formula, system, method, dTS(C–S) of the bond cleaved in the reaction [angstrom], lower bound for the imaginary normal-mode frequency of the first-order saddle point [cm-1]
W(110) (clean surface), "reaction Et2S → C2H5S* + C2H5* (Et2S = diethyl sulfide), 1.13 nm² cell", r²SCAN+rVV10, 2.26, 325